Computed values

[DFT-r2SCAN] Cu1 Nb3 Pd2 (space group P4/mmm): electrons per atom (filled shells, Nb 4d) = 4.3, band centre from the Fermi level (filled shells, Nb 4d) = -2.19 eV, electrons per atom (filled shells, Pd 4d) = 9.1, band centre from the Fermi level (filled shells, Pd 4d) = -3.69 eV, electrons per atom (filled shells, Cu 3d) = 9.6, band centre from the Fermi level (filled shells, Cu 3d) = -3.50 eV